First-principles data

Crystal; Case; Method; Remark; Result
single Cu adatom on chlorinated monoclinic HfO2(-111), with 2.3 terminal Cl and 6.9 bridging Cl per nm²; allowing chemical reaction with the surface; HSE06+D3(BJ)//r²SCAN+rVV10; "the same calculation in r2SCAN+rVV10 missed its lab check; it reacts with the surface, and a lower structure may well be missing"; single-atom adsorption strength relative to the gas-phase atom (higher = more strongly bound) 1.77 eV
Ce-doped monoclinic ZrO2 (P21/c) with 12.5% of cation sites substituted; zero stress, one Zr28Ce4O64 special quasirandom structure (SQS); r²SCAN+rVV10; not checked against measurements; ΔE vs. Pca2_1 -7.3 meV per formula unit
o-Hf0.5Zr0.5O2 (Pca2₁, polar) with 6.25% of O sites vacant and uncompensated; zero stress, one Hf16Zr16O60 special quasirandom structure (SQS); DFT (LDA); not checked against measurements; "unit-cell parameter a 5.195 angstrom; b lattice parameter 5.000 angstrom; c-axis lattice constant 4.963 angstrom"
SiF2 on an a-SiO2 surface with an OH density of 4.1 nm⁻²; molecular adsorption, coverage 0.69 nm⁻²; r²SCAN+rVV10; "one small patch, and a learned potential made the glass; the surface is metastable, as it has a lower form; at best metastable, as a reacted form is lower in r2SCAN+rVV10"; "substrate deformation energy E_def,sub 0.21 eV; adsorbate distortion energy 0.10 eV; interaction energy of adsorbate and substrate frozen in their adsorbed geometries -1.18 eV; nonlocal vdW term of the adsorption energy -0.14 eV; change in zero-point vibrational energy on adsorption 0.04 eV; ω_max of the adsorbate (harmonic) 794 cm-1"
the reaction CO2* → CO* + O* on N-terminated ε-TaN(10-11); -; rev-vdW-DF2; -; "r(C···O) of the scissile bond in the transition structure 1.81 angstrom; TS imaginary mode frequency with a frozen slab (absolute value) 225 cm-1; q_Bader(ads) at the TS -1.73 e; ZPE correction to the forward barrier -0.03 eV"
gas-phase dissociation SnMe3(NSi2H6) → SnMe2(NSi2H6) + CH3; -; ωB97M-V//ωB97X-D3(BJ); not checked against measurements; 0 K bond dissociation energy 2.97 eV
the gas-phase dissociation InMeCl2⁻ → InCl2 + CH3⁻; -; ωB97M-V//ωB97X-D3(BJ); not checked against measurements; energy change on dissociation at 0 K 4.25 eV
BOC(CF3)(CHC(CF3)(O))* dissociation to B* + hfac* on the (0001) facet of ruthenium; hfac: hexafluoroacetylacetonate; RPBE//rev-vdW-DF2; the barrier may be too low, as DFT didn't follow the whole path; energy barrier for the surface reaction from the adsorbed initial state 1.25 eV